DFT results

YCo2Ga5 (Immm) by r2SCAN → average Bader volume per Y atom 16.6 Å^3, average Bader volume per Co atom 14.9 Å^3, average Bader volume per Ga atom 16.3 Å^3
hexagonal Co6TiGe6 (P6/mmm) by r2SCAN → shear modulus 113 GPa, elastic modulus (E) 283 GPa, Poisson's ratio (μ) 0.25, density 8.50 g/cm³, bulk modulus 189 GPa, elastic anisotropy (universal index) 0.14
Ca2Pt7CuP3 (I-4m2) by r2SCAN → volume-normalized absorption cross section of a small nanosphere in water (400–700 nm) 19 μm²/μm³, volume-normalized absorption cross section of a small nanosphere in water (700–1350 nm) 4.5 μm²/μm³
orthorhombic BiIn2Te (Cmcm) by r2SCAN+rVV10 → minimum In–Te interatomic distance 2.88 Å, minimum In–Bi interatomic distance 2.97 Å